DFT results

Calculations on VN (P-62m) (on the lattice of TiN) with DFT-HSE06 yield a lowest zone-center optical phonon frequency (negative if imaginary) of 215.3 cm^-1.

Calculations on MgCuZnCdSe4 (I-4) (at 2 GPa) with PET-OMAD-S (machine-learned potential) yield a lowest zone-center optical phonon frequency (negative if imaginary) of 58.11 cm^-1.

Calculations on SrTe (P6_3/mmc) (at 4.5 GPa) with DFT (LDA) yield a lowest zone-center optical phonon frequency (negative if imaginary) of 97.46 cm^-1.

With PET-OMat-S (machine-learned potential), we obtain for Sr2AuAl (R3m) a lowest zone-center optical phonon frequency (negative if imaginary) of 71.10 cm^-1.

Calculations on Sn2Ge3SeTe4 (Imm2) with DFT-PBEsol yield a lowest zone-center optical phonon frequency (negative if imaginary) of -41.60 cm^-1.

Calculations on XeF2 (I4/mmm) (at 6 GPa) with r2SCAN+D3(BJ) yield a lowest zone-center optical phonon frequency (negative if imaginary) of 184.2 cm^-1.

With DFT-PBEsol, we obtain for SrCaAgAs (F-43m) a lowest zone-center optical phonon frequency (negative if imaginary) of 75.81 cm^-1.

Calculations on Al5Ni (P4/mmm) with EAM (force field) yield a lowest zone-center optical phonon frequency (negative if imaginary) of 82.05 cm^-1.

Calculations on Sc2S3 (C2/m) with DFT (LDA) yield a lowest zone-center optical phonon frequency (negative if imaginary) of 83.89 cm^-1.

Calculations on BaNi2Si2N (I4/mmm) with vdW-DF3-opt2 yield a lowest zone-center optical phonon frequency (negative if imaginary) of 134.8 cm^-1.

Calculations on InGa5PSb5 (Pmm2) with DFT-PBEsol yield a lowest zone-center optical phonon frequency (negative if imaginary) of 33.30 cm^-1, an isotropic average of the lattice thermal conductivity tensor at 300 K of 8.944 W/(m·K) and an average κL at 300 K (isotopically pure) of 9.047 W/(m·K).

With DFT-r2SCAN, we obtain for Ga3BSb4 (P-4m2) a lowest zone-center optical phonon frequency (negative if imaginary) of 49.45 cm^-1.

With optPBE-vdW, we obtain for HfCo2Cu (P4/mmm) a lowest zone-center optical phonon frequency (negative if imaginary) of 133.9 cm^-1.

With PET-OMAD-S (machine-learned potential), we obtain for Cd5ZnSSe5 (R3) a lowest zone-center optical phonon frequency (negative if imaginary) of 35.57 cm^-1.

Calculations on GaAlP2 (R-3m) (+3% biaxial strain in the (0001) plane, other dimensions held) with GFN1-xTB (tight binding) yield a lowest zone-center optical phonon frequency (negative if imaginary) of 53.27 cm^-1.

With rVV10, we obtain for Sn2CuO2Cl2 (C2/m) a lowest zone-center optical phonon frequency (negative if imaginary) of 58.27 cm^-1.

Calculations on TiWSSe3 (P3m1) with GFN1-xTB (tight binding) (remark: doubtful: it relaxed to a cell whose proportions differ from the given one's by over 8%) yield a lowest zone-center optical phonon frequency (negative if imaginary) of 11.12 cm^-1.

Calculations on MoFe2Al (Fm-3m) with DFT-r2SCAN (remark: not the ground state; doubtful) yield a lowest zone-center optical phonon frequency (negative if imaginary) of 169.3 cm^-1.

With PET-OMat-S (machine-learned potential), we obtain for Hf2CSn MAX phase (P6_3/mmc) a lowest zone-center optical phonon frequency (negative if imaginary) of 52.11 cm^-1.

Calculations on Ca2OTe (P4/nmm) with DFT-PBEsol yield a lowest zone-center optical phonon frequency (negative if imaginary) of 58.33 cm^-1, an ε∞ (isotropic average) of 5.927, a directionally averaged linear coefficient of thermal expansion (CTE) at 300 K of 13.32 10⁻⁶/K, a basal-plane linear expansion coefficient α⊥ at 300 K of 12.69 10⁻⁶/K, a linear thermal expansion coefficient parallel to the c axis at 300 K of 14.57 10⁻⁶/K and a Grüneisen parameter at 300 K of 1.330.

Calculations on HfNb5Pd2 (Immm) (+2% biaxial strain in the (100) plane) with DFT-PBEsol yield a lowest zone-center optical phonon frequency (negative if imaginary) of 45.00 cm^-1.

Calculations on CdThF6 (Fm-3m) with HISS yield a lowest zone-center optical phonon frequency (negative if imaginary) of 27.35 cm^-1.

With DFT-HSE06, we obtain for Nb2C (P-3m1) a lowest zone-center optical phonon frequency (negative if imaginary) of 162.0 cm^-1.

With DFT-r2SCAN, we obtain for LuTaN2O (Pmc2_1) a lowest zone-center optical phonon frequency (negative if imaginary) of 75.49 cm^-1.

With DFT-PBEsol, we obtain for MoNiAl (P-6m2) a lowest zone-center optical phonon frequency (negative if imaginary) of 57.22 cm^-1.

Calculations on LiO (P42/mnm) (+1.6% uniaxial strain along [100]) with DFT-HSE06 yield a lowest zone-center optical phonon frequency (negative if imaginary) of 136.7 cm^-1.

Calculations on RhNiP (F-43m) with DFT-PBEsol yield a lowest zone-center optical phonon frequency (negative if imaginary) of 244.0 cm^-1, an electron-phonon coupling strength λ of 0.252 and an electronic mean free path ℓ at 300 K of 12.57 nm.

Calculations on Sc2SbBi (P63/mmc) with DFT-r2SCAN yield a lowest zone-center optical phonon frequency (negative if imaginary) of 57.60 cm^-1.

With DFT-PBEsol, we obtain for Mn2FeSn3 (Cmmm) a lowest zone-center optical phonon frequency (negative if imaginary) of 101.3 cm^-1.

Calculations on chalcopyrite BeSiN2 with DFT-PBEsol yield a lowest zone-center optical phonon frequency (negative if imaginary) of 433.4 cm^-1, an isotropic average of the lattice thermal conductivity tensor at 300 K of 184.6 W/(m·K), a κL (⊥ c, 300 K) of 174.1 W/(m·K), a c-axis κ_lat at 300 K of 205.4 W/(m·K) and an average κL at 300 K (isotopically pure) of 193.3 W/(m·K).

With vdW-DF2, we obtain for NaF (I4/mmm) (remark: doubtful: the pseudopotential, basis or grid may have caused an error) a lowest zone-center optical phonon frequency (negative if imaginary) of 127.1 cm^-1.

With DFT-HSE06, we obtain for TiNiPd2 (P4/mmm) (at 3 GPa) a lowest zone-center optical phonon frequency (negative if imaginary) of 132.3 cm^-1.